formula  space group  method  net magnetization [μB per atom]
KCuThSe3  Cmcm  r2SCAN  0.00
Föppl-structure Li2O2  -  PBE  0.00